crystal & space group & theory & bandgap (r2SCAN, SOC not included) [eV] \\
\hline
C6H13N3O11P2Zn2 & P-1 & r2SCAN & 5.06 \\
InNF & C2/m & r2SCAN & 1.90 \\